Simulation summary

When ordered Mg₀.₂Cd₀.₈O [I4/mmm, tetragonal] is calculated with HSE06, the volume is 12 Å³ per atom.

We ran HSE06 on ordered In₀.₂₅Ga₀.₇₅P [Pm-3m, cubic] and found that its volume is 18 Å³ per atom.